Computed values

formula & space group & system & method & remark & result \\
\hline
HgTl & - & (110) film, about 11 Å thick, with Zn for the outermost Hg & HSE06 hybrid DFT & - & WF 3.74 eV \\
orthorhombic Ta$_{4}$NbV$_{3}$C$_{8}$ & Pmm2 & point defect P$_\text{C}$ (site 4 of 6), 1 in 16 & HISS & - & near-Fermi-level density of states (DOS, window half-width ≈ 0.4 eV) 0.205 states/eV per atom \\
triclinic Cd$_{7}$S$_{6}$Se & P1 & point defect Hg$_\text{Cd}$ (site 4 of 7), 1 in 14 & DD-RSH-CAM & - & theoretical largest spacing between adjacent energy levels near the Fermi level 2.343 eV; theoretical electronic gap between occupied and empty levels 2.343 eV \\
orthorhombic Pt$_{3}$Ni$_{2}$Al (010) & Cmmm & 5.8 Å film & PET-OMat-S (machine-learned potential) & - & surface formation energy 1.91 J/m2 \\
rhombohedral AgMnSe$_{2}$ (11$\bar{2}$0) & R3m & 3.7 Å film & HISS & not the ground state & maximum local spin moment 4.114 Bohr magnetons \\
monoclinic In$_{2}$Pd$_{4}$SnSbBi$_{2}$ & Cm & - & r2SCAN+SOC & doubtful: it includes the strain energy of another functional's geometry & ΔE$_{f}$ -0.33 eV/atom \\
rhombohedral La$_{2}$BiS & R$\bar{3}$m & point defect Ba$_\text{La}$, 1 in 14 & BLYP & doubtful: it includes the strain energy of another functional's geometry & energy of substitution -0.02 eV \\
BeZnS$_{2}$ & - & (11$\bar{2}$0)-oriented film, about 7 Å thick ({110} on the underlying cubic axes) & HSE03 & - & electron affinity χ 2.91 eV \\